First-principles data

* HgGaSbS [R3m, rhombohedral]: PBEsol (remark: without LO-TO splitting) highest phonon wavenumber at q = 0 (without LO–TO splitting) 311 cm^-1